Simulation summary

1. TbZnGe (P63/mmc): r2SCAN+rVV10 volume 19.9 Å^3/atom
2. Ta2Ti3C4 (C2/m): r2SCAN volume 11.6 Å^3/atom
3. LaAg2Bi2 (Cmcm): r2SCAN+rVV10 volume 25.8 Å^3/atom
4. ScBi3O6 (R-3): r2SCAN volume 15.9 Å^3/atom